When PbO (Pbcm) is measured, the band gap is 2.7 eV (β-PbO massicot, orthorhombic). At the WC level, beta-lead(II) oxide shows a calculated band gap of 2.10 eV.
According to MACE-MPA-0 (machine-learned potential), Mn2Fe3Al3 (Immm) has a bulk modulus of 143 GPa.
According to DFT (PBEsol), PbZnYb (P6₃mc) has a formation energy of -0.39 eV/atom.
According to hybrid DFT (HSE06), SnAuSbTe₃ (P2₁/m) has a calculated widest gap near the Fermi level of 0.807 eV and a calculated gap between filled and empty levels of 0.807 eV.
At the vdW-DF3-opt2 level, a neutral F interstitial in TiMo3Te8 (Pmm2) (24-atom cell, from the pure elements) (remark: doubtful: it includes the strain energy of another functional's geometry) shows a formation energy of -2.07 eV.
According to DFT (r2SCAN), a germanium-for-arsenic substitution (site 1 of 2) in Al₃In₂PAs₄ (I-4m2) (1 out of 12) has a lattice constant a of 4.085 Å, a lattice constant c of 29.35 Å, a mean distance from the doped site to its 4 nearest neighbours of 2.535 Å and a change in volume per atom of 0.294 %.
At the DFT (r2SCAN) level, an iron(II) fluoride(110) slab (C2/m) (film 9.2 angstroms in thickness) (remark: not the ground state; doubtful: it includes the strain energy of another functional's geometry) shows a surface energy of 0.36 J/m2.
At the DFT (PBEsol) level, Ni₃Pd (C2/m) shows a lattice constant a of 8.360 Å, a lattice constant b of 2.577 Å, a lattice constant c of 4.375 Å, a density of 10.14 g/cm³, a mean distance to the nearest neighbour of 2.481 Å and a β of the conventional cell of 100.9 °.